Calculated properties

Within r2SCAN meta-GGA, Pb3ZrTi2O9 (Pmm2) is found to have a spontaneous polarization Ps of 100 μC/cm2, an upper-bound estimate of the polarization reversal barrier Eb of 43.8 meV per atom, an upper bound on the polar well depth of 43.8 meV per atom, an intrinsic coercive field Ec (upper bound) of 7.9 MV/cm and an excess energy of the non-polar reference phase over the polar crystal of 43.8 meV per atom.